r2SCAN+rVV10 predicts that a neutral S atom on Si's site in Si(001)-(2×1):H at an in-plane strain of −1.5% (periodic surface cell, 2.29 nm²) (remark: this method missed its lab check) has a segregation energy from the ninth atomic layer to the third atomic layer (between the dimer rows) (negative if favourable) of 0.16 eV, a segregation energy from the ninth atomic layer to the fourth atomic layer (between the dimer rows) (negative if favourable) of 0.08 eV, a segregation energy from the ninth atomic layer to the fourth atomic layer (under a dimer row) (negative if favourable) of 0.05 eV, a segregation energy from the ninth atomic layer to the sixth atomic layer (negative if favourable) of 0.00 eV and a segregation energy from the ninth atomic layer to the top atomic layer, with that site's H gone to the gas as ½ H2 (negative if favourable) of -1.23 eV.